Relaxed structures from a DFT study of these cases:
- the reaction CoCl2(py)* + pyridine(g) → CoCl2(py)2* (py = pyridine) at a top Co atom (originally bonded to 5 O) on bare CoO(100)
- the reaction CoCl2(py)2* + 2 H* (on O) → Co vacancy holding 2 H + CoCl2(py)2(g) (py = pyridine) at a top Co atom (originally bonded to 5 O) on bare CoO(100)
- the reaction Co* + 2 HCl(g) + 2 pyridine(g) → Co vacancy holding 2 H + CoCl2(py)2(g) (py = pyridine) at a top Co atom (originally bonded to 5 O) on bare CoO(100)
- the etch reaction CoO(s) + 2 HCl(g) + 2 pyridine(g) → CoCl2(py)2(g) + H2O(g) (py = pyridine) of bulk CoO (Fm-3m)
- a top Co atom (originally bonded to 5 O) carrying 2 Cl and 1 py (the surface has 2 H on its O atoms; py = pyridine) on bare CoO(100)
- a top Co atom (originally bonded to 5 O) carrying 2 Cl and 2 py (the surface has 2 H on its O atoms; py = pyridine) on bare CoO(100)

They can include metastable forms and reference structures, such as a clean host or a free molecule. Learned potentials proposed many of the starting structures, and made any amorphous part.

A slab (C10Cl2Co64H12N2O64), relaxed in r2SCAN+rVV10 with the first 32 atoms held:
154
Lattice="11.9444 0 0 2.9861 11.9028 0 0 0 25" pbc="T T F"
Co 1.493 1.45 6.023
Co 4.479 1.45 6.024
Co 7.465 1.45 6.023
Co 10.451 1.45 6.024
O 2.986 2.96 6
O 5.972 2.96 6
O 8.958 2.96 6
O 11.944 2.96 6
Co 1.493 4.425 6.023
Co 4.479 4.425 6.024
Co 7.465 4.425 6.024
Co 10.452 4.425 6.024
O 2.986 5.935 6
O 5.972 5.935 6
O 8.958 5.935 6
O 11.944 5.935 6
Co 4.479 7.401 6.023
Co 7.465 7.401 6.024
Co 10.451 7.401 6.024
Co 13.438 7.401 6.024
O 2.986 8.911 6
O 5.972 8.911 6
O 8.958 8.911 6
O 11.944 8.911 6
Co 4.479 10.377 6.023
Co 7.465 10.377 6.024
Co 10.451 10.377 6.023
Co 13.438 10.377 6.024
O 2.986 11.887 6
O 5.972 11.887 6
O 8.958 11.887 6
O 11.944 11.887 6
Co 2.987 0.027 8.085
Co 5.979 0.024 8.087
Co 8.963 0.02 8.091
Co 11.944 0.027 8.089
O 1.495 1.521 8.116
O 4.48 1.518 8.12
O 7.46 1.526 8.113
O 10.446 1.512 8.106
Co 2.988 3.013 8.105
Co 5.955 3.007 8.11
Co 8.95 3.001 8.091
Co 11.947 3.003 8.097
O 1.488 4.484 8.143
O 4.488 4.495 8.123
O 7.438 4.502 8.129
O 10.447 4.485 8.109
Co 2.993 5.975 8.101
Co 5.941 5.981 8.127
Co 8.953 5.974 8.086
Co 11.957 5.972 8.103
O 4.483 7.476 8.134
O 7.445 7.451 8.124
O 10.459 7.456 8.113
O 13.447 7.481 8.12
Co 2.998 8.933 8.128
Co 5.957 8.941 8.103
Co 8.967 8.941 8.085
Co 11.96 8.939 8.107
O 4.467 10.436 8.12
O 7.465 10.431 8.103
O 10.47 10.435 8.105
O 13.458 10.427 8.13
O 3.001 5.994 10.144
O 2.995 0.035 10.163
O 6.005 0.026 10.174
O 8.949 0.027 10.19
O 11.939 0.034 10.185
Co 1.497 1.524 10.212
Co 4.484 1.521 10.231
Co 7.453 1.524 10.21
Co 10.444 1.509 10.201
O 3.006 3.021 10.229
O 5.924 3.03 10.243
O 8.949 2.98 10.193
O 11.929 2.991 10.193
Co 7.433 4.49 10.209
Co 10.436 4.486 10.196
O 8.954 5.955 10.173
O 11.942 5.994 10.205
Co 7.465 7.473 10.194
Co 10.471 7.465 10.221
O 5.961 8.94 10.206
O 11.99 8.933 10.228
O 8.997 8.951 10.163
Co 7.488 10.444 10.172
Co 10.472 10.438 10.202
Co 13.449 10.434 10.218
Co 4.486 10.456 10.2
Co 1.52 4.548 10.292
Co 4.424 4.535 10.305
O 5.913 5.995 10.34
Co 13.486 7.422 10.27
O 3.02 8.918 10.339
Co 4.464 7.438 10.357
Co 8.968 6.038 12.242
O 7.577 7.516 12.245
O 7.528 10.455 12.222
Co 3.015 0.09 12.259
Co 5.992 0.057 12.274
Co 8.965 0.085 12.289
Co 11.932 0.097 12.285
O 4.514 1.434 12.302
O 1.49 1.495 12.334
O 7.479 1.534 12.347
O 10.426 1.545 12.338
Co 2.77 3.02 12.302
Co 6.029 2.965 12.335
Co 11.83 2.993 12.276
Co 8.924 3.054 12.288
O 1.276 4.36 12.35
O 7.452 4.486 12.268
O 10.348 4.527 12.329
Co 11.883 5.861 12.314
O 10.436 7.508 12.312
Co 8.995 9.003 12.28
Co 6.041 9.115 12.256
Co 11.883 9.057 12.312
O 10.462 10.492 12.333
O 13.423 10.518 12.279
O 4.517 10.58 12.265
Co 6.168 6.092 12.435
O 13.18 7.46 12.397
Co 3.044 9.156 12.391
O 4.401 4.181 12.498
O 4.718 7.683 12.608
H 1.854 7.281 13.12
H 4.311 4.803 13.234
Co 4.87 7.843 14.561
Cl 5.886 5.746 14.79
Cl 2.764 8.87 14.757
N 6.326 9.278 14.898
H 4.962 10.825 14.877
H 7.816 7.854 14.964
C 7.618 8.918 15.028
C 6.015 10.587 14.981
H 3.691 0.707 15.212
C 8.632 9.842 15.222
C 6.975 11.569 15.173
H 9.657 9.503 15.308
C 8.309 11.195 15.282
H 6.098 0.04 15.415
H 3.523 6.018 16.462
N 4.657 7.701 16.795
C 3.875 6.703 17.224
H 5.743 9.368 17.324
C 5.118 8.567 17.699
C 3.53 6.535 18.554
H 2.891 5.711 18.843
C 4.825 8.474 19.052
C 4.014 7.439 19.49
H 5.228 9.205 19.741
H 3.763 7.337 20.539

A slab (C10Cl2Co64H12N2O64), relaxed in r2SCAN+rVV10 with the first 32 atoms held:
154
Lattice="11.9444 0 0 2.9861 11.9028 0 0 0 25" pbc="T T F"
Co 1.493 1.45 6.023
Co 4.479 1.45 6.024
Co 7.465 1.45 6.023
Co 10.451 1.45 6.024
O 2.986 2.96 6
O 5.972 2.96 6
O 8.958 2.96 6
O 11.944 2.96 6
Co 1.493 4.425 6.023
Co 4.479 4.425 6.024
Co 7.465 4.425 6.024
Co 10.452 4.425 6.024
O 2.986 5.935 6
O 5.972 5.935 6
O 8.958 5.935 6
O 11.944 5.935 6
Co 4.479 7.401 6.023
Co 7.465 7.401 6.024
Co 10.451 7.401 6.024
Co 13.438 7.401 6.024
O 2.986 8.911 6
O 5.972 8.911 6
O 8.958 8.911 6
O 11.944 8.911 6
Co 4.479 10.377 6.023
Co 7.465 10.377 6.024
Co 10.451 10.377 6.023
Co 13.438 10.377 6.024
O 2.986 11.887 6
O 5.972 11.887 6
O 8.958 11.887 6
O 11.944 11.887 6
Co 2.987 0.027 8.085
Co 5.979 0.024 8.087
Co 8.963 0.02 8.091
Co 11.944 0.027 8.089
O 1.495 1.521 8.115
O 4.481 1.518 8.119
O 7.46 1.526 8.113
O 10.445 1.512 8.106
Co 2.988 3.013 8.105
Co 5.955 3.007 8.109
Co 8.95 3.001 8.091
Co 11.947 3.003 8.097
O 1.488 4.484 8.143
O 4.488 4.494 8.123
O 7.44 4.501 8.129
O 10.447 4.486 8.109
Co 2.993 5.976 8.102
Co 5.941 5.981 8.129
Co 8.954 5.975 8.086
Co 11.958 5.973 8.103
O 4.484 7.478 8.132
O 7.445 7.452 8.125
O 10.458 7.457 8.113
O 13.446 7.481 8.121
Co 2.998 8.932 8.129
Co 5.957 8.942 8.104
Co 8.967 8.941 8.085
Co 11.961 8.939 8.107
O 4.467 10.436 8.12
O 7.466 10.431 8.104
O 10.47 10.436 8.106
O 13.458 10.428 8.13
O 3 5.997 10.144
O 2.996 0.035 10.163
O 6.004 0.026 10.174
O 8.948 0.027 10.189
O 11.939 0.034 10.185
Co 1.497 1.525 10.212
Co 4.484 1.522 10.23
Co 7.454 1.526 10.211
Co 10.444 1.51 10.202
O 3.008 3.021 10.228
O 5.924 3.032 10.243
O 8.95 2.98 10.192
O 11.929 2.992 10.193
Co 7.434 4.492 10.209
Co 10.438 4.488 10.196
O 8.953 5.957 10.173
O 11.945 5.999 10.203
Co 7.465 7.475 10.195
Co 10.472 7.467 10.221
O 5.96 8.938 10.209
O 11.994 8.932 10.227
O 8.997 8.952 10.163
Co 7.487 10.443 10.173
Co 10.472 10.438 10.202
Co 13.449 10.435 10.218
Co 4.485 10.455 10.2
Co 4.421 4.537 10.306
Co 1.522 4.551 10.293
O 5.911 5.996 10.343
Co 13.485 7.424 10.267
O 3.017 8.916 10.34
Co 4.461 7.438 10.361
Co 8.971 6.041 12.243
O 7.578 7.522 12.248
O 7.527 10.456 12.223
Co 3.017 0.088 12.258
Co 5.991 0.059 12.275
Co 8.965 0.087 12.289
Co 11.932 0.097 12.285
O 4.514 1.437 12.301
O 1.492 1.491 12.334
O 7.478 1.535 12.348
O 10.427 1.547 12.338
Co 2.774 3.017 12.302
Co 6.033 2.97 12.334
Co 11.833 2.994 12.276
Co 8.927 3.056 12.287
O 1.281 4.358 12.347
O 7.457 4.488 12.265
O 10.352 4.529 12.326
Co 11.888 5.863 12.31
O 10.438 7.51 12.31
Co 8.997 9.005 12.282
Co 6.038 9.113 12.263
Co 11.886 9.058 12.311
O 10.462 10.494 12.331
O 13.423 10.52 12.277
O 4.517 10.578 12.262
Co 6.174 6.098 12.434
O 13.188 7.463 12.396
Co 3.044 9.154 12.392
O 4.402 4.186 12.494
O 4.716 7.68 12.625
H 1.858 7.275 13.119
H 4.302 4.816 13.221
Co 4.847 7.818 14.583
Cl 5.928 5.749 14.785
Cl 2.768 8.903 14.759
H 4.967 10.826 14.844
N 6.309 9.262 14.921
H 7.785 7.826 15.019
C 6.015 10.576 14.971
C 7.597 8.892 15.062
H 3.71 0.695 15.168
C 8.621 9.81 15.238
C 6.983 11.553 15.152
H 9.642 9.461 15.332
C 8.313 11.167 15.274
H 6.109 0.005 15.396
H 4.234 5.674 16.755
N 4.609 7.693 16.821
H 4.909 9.713 17.082
C 4.24 6.544 17.399
C 4.631 8.792 17.581
C 3.891 6.452 18.737
C 4.311 8.789 18.929
H 3.593 5.495 19.148
C 3.932 7.594 19.522
H 4.355 9.712 19.494
H 3.67 7.555 20.572

A slab (C10Cl2Co64H12N2O64), relaxed in r2SCAN+rVV10 with the first 32 atoms held:
154
Lattice="11.9444 0 0 2.9861 11.9028 0 0 0 25" pbc="T T F"
Co 1.493 1.45 6.023
Co 4.479 1.45 6.024
Co 7.465 1.45 6.023
Co 10.451 1.45 6.024
O 2.986 2.96 6
O 5.972 2.96 6
O 8.958 2.96 6
O 11.944 2.96 6
Co 1.493 4.425 6.023
Co 4.479 4.425 6.024
Co 7.465 4.425 6.024
Co 10.452 4.425 6.024
O 2.986 5.935 6
O 5.972 5.935 6
O 8.958 5.935 6
O 11.944 5.935 6
Co 4.479 7.401 6.023
Co 7.465 7.401 6.024
Co 10.451 7.401 6.024
Co 13.438 7.401 6.024
O 2.986 8.911 6
O 5.972 8.911 6
O 8.958 8.911 6
O 11.944 8.911 6
Co 4.479 10.377 6.023
Co 7.465 10.377 6.024
Co 10.451 10.377 6.023
Co 13.438 10.377 6.024
O 2.986 11.887 6
O 5.972 11.887 6
O 8.958 11.887 6
O 11.944 11.887 6
Co 2.978 0.025 8.089
Co 5.976 0.015 8.087
Co 8.961 0.021 8.091
Co 11.947 0.031 8.093
O 1.491 1.525 8.112
O 4.479 1.511 8.107
O 7.468 1.512 8.102
O 10.457 1.516 8.116
Co 2.988 3.009 8.097
Co 5.967 3.001 8.095
Co 8.96 3.001 8.09
Co 11.954 3.009 8.104
O 1.493 4.493 8.116
O 4.482 4.481 8.146
O 7.452 4.497 8.114
O 10.46 4.49 8.121
Co 2.996 5.986 8.101
Co 5.946 5.977 8.126
Co 8.961 5.975 8.09
Co 11.957 5.983 8.103
O 4.479 7.477 8.132
O 7.45 7.452 8.123
O 10.463 7.464 8.11
O 13.441 7.487 8.119
Co 2.992 8.933 8.134
Co 5.95 8.937 8.111
Co 8.954 8.941 8.087
Co 11.957 8.941 8.114
O 4.457 10.439 8.125
O 7.452 10.434 8.107
O 10.465 10.429 8.11
O 13.454 10.434 8.134
O 5.987 0.01 10.178
O 8.941 0.019 10.189
O 2.994 0.065 10.179
O 11.959 0.066 10.199
Co 1.502 1.539 10.225
Co 4.5 1.502 10.196
Co 7.473 1.51 10.202
Co 10.47 1.525 10.208
O 2.96 3.023 10.209
O 5.97 2.969 10.189
O 8.977 2.97 10.179
O 11.984 3.052 10.23
Co 7.461 4.493 10.185
Co 10.464 4.493 10.222
Co 1.533 4.566 10.222
O 2.98 6.027 10.155
O 8.974 5.96 10.173
O 11.969 6.019 10.223
Co 7.429 7.457 10.212
Co 10.433 7.476 10.209
O 5.917 8.943 10.212
O 8.96 8.95 10.167
Co 7.45 10.43 10.182
Co 10.45 10.43 10.21
Co 4.48 10.454 10.211
Co 13.442 10.453 10.208
Co 4.437 4.542 10.298
O 5.932 5.985 10.287
Co 13.472 7.449 10.297
O 2.975 8.932 10.341
O 11.962 8.922 10.252
Co 4.448 7.43 10.372
Co 3.15 2.879 12.221
O 7.508 4.495 12.224
O 7.436 7.499 12.248
O 7.483 10.444 12.228
O 13.423 10.563 12.249
Co 6.017 0.042 12.277
Co 0.033 0.102 12.307
Co 3.023 0.056 12.304
Co 8.988 0.112 12.284
O 4.54 1.411 12.336
O 10.485 1.546 12.326
Co 6.06 2.991 12.27
Co 11.923 2.967 12.315
Co 8.942 3.056 12.283
O 4.554 4.286 12.333
O 10.412 4.479 12.313
O 1.27 4.589 12.306
Co 8.86 6.026 12.267
Co 11.683 6.047 12.296
O 10.31 7.495 12.314
Co 6.01 9.047 12.326
Co 8.906 8.98 12.279
Co 11.891 9.151 12.322
O 10.425 10.482 12.339
O 4.525 10.591 12.258
O 7.509 1.534 12.351
O 1.549 1.608 12.408
Co 5.928 5.903 12.436
Co 3.02 9.138 12.398
O 13.088 7.563 12.58
O 4.586 7.669 12.578
H 1.993 4.92 12.853
H 13.57 7.512 13.419
H 3.745 4.864 14.167
Co 4.743 7.547 14.519
Cl 2.797 9.199 14.747
Cl 6.293 5.793 14.823
C 3.139 5.141 15.03
H 7.676 7.776 15.038
N 6.121 9.128 15.011
H 4.715 10.633 15.011
H 2.006 3.326 15.06
C 7.435 8.829 15.104
C 5.774 10.429 15.088
C 6.703 11.449 15.237
H 3.377 0.574 15.284
H 9.457 9.488 15.319
C 8.419 9.793 15.259
C 8.053 11.132 15.316
H 5.815 0.007 15.422
C 2.182 4.279 15.547
N 3.37 6.357 15.551
C 2.681 6.723 16.64
C 1.469 4.663 16.674
H 2.887 7.715 17.02
H 12.663 4.011 17.103
C 1.739 5.902 17.238
H 13.161 6.244 18.122

A slab (C10Cl2Co64H12N2O64), relaxed in r2SCAN+rVV10 with the first 32 atoms held:
154
Lattice="11.9444 0 0 2.9861 11.9028 0 0 0 25" pbc="T T F"
Co 1.493 1.45 6.023
Co 4.479 1.45 6.024
Co 7.465 1.45 6.023
Co 10.451 1.45 6.024
O 2.986 2.96 6
O 5.972 2.96 6
O 8.958 2.96 6
O 11.944 2.96 6
Co 1.493 4.425 6.023
Co 4.479 4.425 6.024
Co 7.465 4.425 6.024
Co 10.452 4.425 6.024
O 2.986 5.935 6
O 5.972 5.935 6
O 8.958 5.935 6
O 11.944 5.935 6
Co 4.479 7.401 6.023
Co 7.465 7.401 6.024
Co 10.451 7.401 6.024
Co 13.438 7.401 6.024
O 2.986 8.911 6
O 5.972 8.911 6
O 8.958 8.911 6
O 11.944 8.911 6
Co 4.479 10.377 6.023
Co 7.465 10.377 6.024
Co 10.451 10.377 6.023
Co 13.438 10.377 6.024
O 2.986 11.887 6
O 5.972 11.887 6
O 8.958 11.887 6
O 11.944 11.887 6
Co 0.004 0.021 8.097
Co 2.986 0.025 8.088
Co 5.973 0.026 8.086
Co 8.963 0.024 8.091
O 1.49 1.518 8.114
O 4.483 1.517 8.114
O 7.464 1.526 8.114
O 10.444 1.51 8.109
Co 2.991 3.006 8.1
Co 5.962 3.008 8.108
Co 8.952 3.003 8.094
Co 11.942 2.999 8.094
O 1.487 4.482 8.132
O 4.495 4.493 8.117
O 7.45 4.503 8.133
O 10.443 4.488 8.111
Co 3 5.973 8.094
Co 5.953 5.982 8.13
Co 8.951 5.98 8.095
Co 11.944 5.969 8.101
O 4.492 7.476 8.138
O 7.448 7.46 8.138
O 10.448 7.461 8.113
O 13.434 7.477 8.099
Co 3.005 8.941 8.118
Co 5.961 8.943 8.13
Co 8.963 8.942 8.092
Co 11.95 8.949 8.09
O 4.481 10.438 8.126
O 7.465 10.426 8.119
O 10.462 10.439 8.106
O 13.454 10.433 8.12
O 3.007 5.983 10.138
O 2.983 0.041 10.166
O 5.997 0.035 10.171
O 8.953 0.031 10.198
O 11.936 0.027 10.201
Co 1.493 1.52 10.209
Co 4.483 1.521 10.222
Co 7.455 1.53 10.212
Co 10.446 1.508 10.21
O 3.017 3.013 10.208
O 5.935 3.04 10.239
O 8.95 2.991 10.205
O 11.923 2.984 10.184
Co 1.516 4.536 10.244
Co 7.445 4.502 10.224
Co 10.437 4.493 10.205
O 8.953 5.984 10.202
O 11.915 5.988 10.214
Co 13.476 7.442 10.173
Co 7.46 7.493 10.233
Co 10.488 7.47 10.229
O 9.012 8.938 10.192
O 11.985 8.945 10.204
Co 4.503 10.432 10.232
Co 7.468 10.437 10.193
Co 13.451 10.44 10.215
Co 10.459 10.463 10.19
Co 4.435 4.539 10.277
Co 4.465 7.44 10.34
O 3.013 8.943 10.276
O 5.967 8.936 10.285
O 5.942 5.99 10.35
O 13.512 7.408 12.249
Co 11.862 9.086 12.24
O 7.525 10.497 12.218
Co 3.009 0.081 12.26
Co 5.964 0.082 12.282
Co 8.957 0.09 12.299
Co 11.938 0.073 12.294
O 1.481 1.506 12.332
O 4.485 1.469 12.292
O 7.484 1.546 12.347
O 10.439 1.54 12.349
Co 2.808 3.011 12.286
Co 6.058 2.969 12.326
Co 11.86 3.004 12.266
Co 8.944 3.065 12.292
O 1.323 4.385 12.26
O 7.471 4.511 12.304
O 10.379 4.533 12.329
Co 9.025 6.054 12.256
H 2.284 6.755 12.323
O 7.607 7.532 12.324
Co 8.998 9.043 12.267
O 10.431 10.52 12.319
O 13.379 10.473 12.296
O 4.503 10.559 12.288
Co 11.961 5.907 12.357
O 10.574 7.521 12.366
Co 3.016 9.109 12.376
O 4.451 4.2 12.467
Co 6.179 6.092 12.45
O 4.598 7.576 12.487
Co 6.044 9.054 12.503
H 4.367 4.801 13.218
Co 3.958 7.148 14.239
N 6.452 9.494 14.529
H 5.102 11.042 14.564
H 12.992 7.41 14.689
H 7.847 7.994 14.67
N 2.424 5.882 14.833
C 13.101 6.346 14.843
Cl 5.789 5.932 14.873
Cl 3.019 9.107 14.884
C 5.989 10.641 15.045
H 3.642 4.243 15.119
C 2.611 4.578 15.089
C 12.003 5.526 15.063
H 11.009 5.957 15.067
C 7.521 8.93 15.108
C 1.567 3.695 15.329
C 12.209 4.169 15.303
H 1.783 2.65 15.513
H 11.369 3.503 15.468
C 6.587 11.273 16.124
C 8.176 9.495 16.191
H 3.189 0.299 16.497
H 9.041 9.001 16.613
C 7.708 10.697 16.705
H 8.204 11.172 17.543

A slab (C10Cl2Co64H12N2O64), relaxed in r2SCAN+rVV10 with the first 32 atoms held:
154
Lattice="11.9444 0 0 2.9861 11.9028 0 0 0 25" pbc="T T F"
Co 1.493 1.45 6.023
Co 4.479 1.45 6.024
Co 7.465 1.45 6.023
Co 10.451 1.45 6.024
O 2.986 2.96 6
O 5.972 2.96 6
O 8.958 2.96 6
O 11.944 2.96 6
Co 1.493 4.425 6.023
Co 4.479 4.425 6.024
Co 7.465 4.425 6.024
Co 10.452 4.425 6.024
O 2.986 5.935 6
O 5.972 5.935 6
O 8.958 5.935 6
O 11.944 5.935 6
Co 4.479 7.401 6.023
Co 7.465 7.401 6.024
Co 10.451 7.401 6.024
Co 13.438 7.401 6.024
O 2.986 8.911 6
O 5.972 8.911 6
O 8.958 8.911 6
O 11.944 8.911 6
Co 4.479 10.377 6.023
Co 7.465 10.377 6.024
Co 10.451 10.377 6.023
Co 13.438 10.377 6.024
O 2.986 11.887 6
O 5.972 11.887 6
O 8.958 11.887 6
O 11.944 11.887 6
Co 2.987 0.027 8.087
Co 5.975 0.021 8.089
Co 8.961 0.021 8.089
Co 11.947 0.029 8.089
O 1.5 1.526 8.12
O 4.478 1.521 8.12
O 7.456 1.527 8.111
O 10.449 1.514 8.104
Co 2.991 3.013 8.11
Co 5.953 3.005 8.107
Co 8.953 3 8.09
Co 11.951 3.005 8.097
O 1.493 4.485 8.148
O 4.484 4.494 8.119
O 7.439 4.499 8.123
O 10.453 4.488 8.111
Co 2.992 5.977 8.106
Co 5.94 5.979 8.125
Co 8.956 5.974 8.084
Co 11.962 5.974 8.108
O 7.442 7.448 8.121
O 4.48 7.476 8.137
O 10.463 7.455 8.113
O 13.448 7.48 8.122
Co 2.995 8.932 8.13
Co 5.954 8.941 8.105
Co 8.965 8.941 8.083
Co 11.96 8.938 8.108
O 4.464 10.435 8.121
O 7.46 10.429 8.104
O 10.468 10.435 8.103
O 13.46 10.428 8.127
O 2.996 0.039 10.166
O 5.995 0.022 10.176
O 8.941 0.032 10.181
O 11.945 0.038 10.184
Co 1.508 1.527 10.22
Co 4.485 1.518 10.234
Co 7.453 1.522 10.205
Co 10.45 1.508 10.2
O 5.921 3.032 10.241
O 8.959 2.976 10.187
O 11.943 2.997 10.191
Co 7.441 4.487 10.194
Co 10.447 4.491 10.197
O 2.995 5.996 10.158
O 8.958 5.954 10.168
O 11.959 6.006 10.221
Co 7.458 7.472 10.187
Co 10.465 7.466 10.22
O 5.95 8.936 10.211
O 11.984 8.932 10.226
O 8.985 8.953 10.157
Co 7.474 10.437 10.181
Co 10.463 10.439 10.198
Co 13.442 10.441 10.205
Co 4.487 10.454 10.198
O 3.026 3.037 10.25
Co 4.434 4.541 10.3
Co 1.53 4.55 10.299
O 5.909 5.982 10.331
Co 13.482 7.435 10.286
O 3.005 8.913 10.346
Co 4.458 7.432 10.363
O 7.479 4.484 12.237
Co 8.956 6.038 12.24
O 7.546 7.523 12.229
O 7.507 10.438 12.24
O 13.409 10.547 12.246
Co 5.984 0.049 12.276
Co 3.025 0.075 12.276
Co 8.967 0.09 12.284
Co 11.944 0.099 12.285
O 4.514 1.427 12.306
O 1.508 1.497 12.335
O 7.491 1.525 12.338
O 10.439 1.555 12.336
Co 6.066 2.948 12.328
Co 2.814 3.017 12.321
Co 11.845 2.994 12.265
Co 8.946 3.054 12.28
O 10.37 4.533 12.326
Co 11.891 5.872 12.321
O 10.402 7.502 12.297
Co 8.98 8.996 12.273
Co 6.018 9.087 12.287
Co 11.862 9.08 12.305
O 10.441 10.494 12.329
O 4.532 10.571 12.253
O 1.299 4.355 12.353
Co 6.175 6.068 12.434
Co 3.032 9.188 12.386
O 13.125 7.501 12.476
O 4.473 4.162 12.596
O 4.694 7.63 12.577
H 13.668 7.478 13.277
H 4.482 4.65 13.431
H 2.585 5.614 13.819
Co 4.769 7.534 14.505
Cl 2.769 9.104 14.713
Cl 6.278 5.719 14.82
C 2.568 5.587 14.906
H 12.948 4.143 14.96
N 6.1 9.09 15.047
H 4.677 10.579 15.022
H 7.672 7.754 15.091
C 7.417 8.804 15.148
C 5.738 10.388 15.109
C 6.656 11.418 15.245
H 3.319 0.54 15.272
C 8.39 9.78 15.294
C 8.009 11.115 15.333
H 5.763 -0.001 15.427
H 9.431 9.487 15.36
C 1.671 4.753 15.557
N 3.43 6.372 15.566
C 1.661 4.735 16.944
C 3.422 6.348 16.903
H 4.135 6.999 17.396
H 12.913 4.1 17.483
C 2.555 5.548 17.628
H 2.584 5.57 18.709

A slab (C10Cl2Co64H12N2O64), relaxed in r2SCAN+rVV10 with the first 32 atoms held:
154
Lattice="11.9444 0 0 2.9861 11.9028 0 0 0 25" pbc="T T F"
Co 1.493 1.45 6.023
Co 4.479 1.45 6.024
Co 7.465 1.45 6.023
Co 10.451 1.45 6.024
O 2.986 2.96 6
O 5.972 2.96 6
O 8.958 2.96 6
O 11.944 2.96 6
Co 1.493 4.425 6.023
Co 4.479 4.425 6.024
Co 7.465 4.425 6.024
Co 10.452 4.425 6.024
O 2.986 5.935 6
O 5.972 5.935 6
O 8.958 5.935 6
O 11.944 5.935 6
Co 4.479 7.401 6.023
Co 7.465 7.401 6.024
Co 10.451 7.401 6.024
Co 13.438 7.401 6.024
O 2.986 8.911 6
O 5.972 8.911 6
O 8.958 8.911 6
O 11.944 8.911 6
Co 4.479 10.377 6.023
Co 7.465 10.377 6.024
Co 10.451 10.377 6.023
Co 13.438 10.377 6.024
O 2.986 11.887 6
O 5.972 11.887 6
O 8.958 11.887 6
O 11.944 11.887 6
Co 2.987 0.028 8.085
Co 5.98 0.025 8.086
Co 8.964 0.019 8.092
Co 11.944 0.027 8.09
O 1.494 1.521 8.116
O 4.482 1.519 8.119
O 7.461 1.526 8.113
O 10.445 1.512 8.106
Co 2.988 3.013 8.104
Co 5.956 3.008 8.11
Co 8.95 3.002 8.092
Co 11.946 3.003 8.097
O 1.487 4.485 8.143
O 4.488 4.494 8.122
O 7.439 4.502 8.131
O 10.446 4.486 8.109
Co 2.993 5.975 8.101
Co 5.941 5.98 8.129
Co 8.952 5.974 8.086
Co 11.957 5.972 8.102
O 4.484 7.478 8.133
O 7.445 7.452 8.126
O 10.457 7.457 8.114
O 13.447 7.482 8.12
Co 2.999 8.933 8.129
Co 5.957 8.943 8.104
Co 8.967 8.941 8.085
Co 11.961 8.939 8.107
O 4.468 10.437 8.121
O 7.466 10.431 8.103
O 10.47 10.435 8.106
O 13.458 10.427 8.131
O 3.001 5.998 10.142
O 2.996 0.035 10.164
O 6.008 0.029 10.173
O 8.951 0.025 10.192
O 11.938 0.032 10.189
Co 1.495 1.525 10.211
Co 4.485 1.523 10.229
Co 7.455 1.525 10.211
Co 10.444 1.509 10.203
O 3.006 3.021 10.227
O 5.926 3.034 10.246
O 8.947 2.982 10.196
O 11.927 2.991 10.193
Co 7.432 4.492 10.215
Co 10.435 4.485 10.195
O 8.95 5.956 10.175
O 11.939 5.994 10.204
Co 7.463 7.474 10.195
Co 10.471 7.466 10.221
O 5.961 8.941 10.21
O 8.998 8.95 10.165
O 11.993 8.932 10.228
Co 7.49 10.446 10.167
Co 10.473 10.438 10.201
Co 13.451 10.433 10.222
Co 4.485 10.456 10.202
Co 1.52 4.55 10.292
Co 4.419 4.537 10.305
O 5.911 5.997 10.346
Co 13.485 7.422 10.267
O 3.021 8.916 10.342
Co 4.464 7.44 10.358
Co 8.969 6.037 12.241
O 7.576 7.514 12.249
O 7.531 10.46 12.213
Co 3.013 0.093 12.255
Co 5.993 0.059 12.272
Co 8.967 0.084 12.289
Co 11.932 0.095 12.286
O 4.514 1.435 12.301
O 1.49 1.493 12.334
O 10.425 1.543 12.341
Co 2.771 3.019 12.3
Co 6.026 2.967 12.336
Co 11.83 2.992 12.274
Co 8.922 3.055 12.29
O 1.275 4.358 12.344
O 7.446 4.491 12.281
O 10.345 4.527 12.33
Co 11.881 5.859 12.311
O 10.436 7.51 12.314
Co 8.995 9.005 12.28
Co 6.046 9.119 12.258
Co 11.886 9.055 12.309
O 10.465 10.493 12.33
O 13.429 10.51 12.288
O 4.518 10.582 12.273
O 7.478 1.536 12.351
Co 6.156 6.093 12.439
O 13.184 7.455 12.392
Co 3.051 9.145 12.392
O 4.398 4.186 12.495
O 4.726 7.693 12.618
H 1.859 7.26 13.11
H 4.29 4.804 13.232
Co 4.912 7.893 14.578
Cl 5.817 5.763 14.801
Cl 2.777 8.808 14.763
N 6.417 9.312 14.822
H 5.085 10.886 14.848
H 7.876 7.855 14.853
C 7.699 8.919 14.956
C 6.132 10.62 14.958
C 8.729 9.813 15.198
C 7.108 11.575 15.201
H 3.844 0.716 15.276
H 9.745 9.449 15.284
C 8.432 11.17 15.307
H 9.22 11.895 15.477
N 5.031 8.067 16.898
H 3.692 9.626 16.931
H 6.406 6.549 17.068
C 4.406 9.071 17.526
C 5.917 7.353 17.604
C 6.208 7.608 18.936
C 4.637 9.396 18.854
H 4.101 10.221 19.304
H 6.935 6.994 19.451
C 5.557 8.651 19.578
H 5.763 8.879 20.616
